formula & space group & system & functional & result & experiment \\
\hline
niobium digermanide & #70 & - & PBEsol & polycrystalline longitudinal elastic wave velocity v$_{l}$ 5.823 km/s; transverse wave speed c$_{T}$ in a polycrystalline solid 3.387 km/s; Debye temperature Θ$_{D}$ from the average sound velocity 444.3 K & - \\
Ba$_{2}$ZnSeO$_{6}$ & #225 & - & vdW-DF3-opt1 & calculated electronic band gap 0.00 eV & - \\
ScCoIr$_{2}$B$_{2}$ & #66 & -2% equibiaxial strain in (010) & LDA & DOS within ~0.4 eV of E$_{F}$ 0.481 states/eV per atom & - \\
germanium disulfide & #43 & shear strain of +3% between the [001] and [010] directions & PBE0 & calculated direct band gap 4.395 eV & - \\
Cs2N3Br & P4/mbm & - & PBEsol & electron effective mass 0.69 m0 & - \\
TlIn$_{3}$H$_{4}$Se$_{4}$ & #1 & - & MACE-MPA-0+D3(BJ) (machine-learned potential) & atomic volume 25.6 Å³ per atom & - \\
lead zirconate & #11 & pressure: 12 GPa & PBEsol & static dielectric constant 24.7 & PbZrO3 (Pbam) at ambient pressure: static permittivity 200 (ceramic, at 1 MHz) \\
ScCoAl$_{5}$ & #123 & - & PBEsol & calculated electronic band gap 0.00 eV & - \\
Ti$_{4}$S$_{2}$Se$_{5}$Te & #156 & - & r2SCAN & DOS within ~0.4 eV of E$_{F}$ 0.355 states/eV per atom & - \\
ZnGa3Si4 & Imm2 & - & PBEsol & calculated electronic band gap 0.00 eV & - \\
Co3Ag2Ru3 & P3m1 & on the lattice of Co3Ag2Cu3 & r2SCAN & total magnetic moment per atom 0.82 μB/atom & - \\
CsRbLiInH6 & P3m1 & - & HSE06 & calculated electronic band gap 2.59 eV & - \\
Mg2Cd4S3Se3 & Cm & - & PBEsol & softest optical mode frequency at q = 0 (negative if unstable) 49.42 cm⁻¹ & - \\
wurtzite indium arsenide & #186 & ε = +1.6% along [0001], all other strain components zero & LAK & strain-induced change in total energy 2.497 meV atom⁻¹; uniaxial stress (tension positive) 1.739 GPa & - \\
MoAlSb & I4mm & - & r2SCAN & atomic volume 17.0 Å³ per atom & - \\
magnesium selenide & #160 & - & HISS & calculated direct band gap 4.095 eV & MgSe (zincblende, F-43m): band gap 4.0 eV \\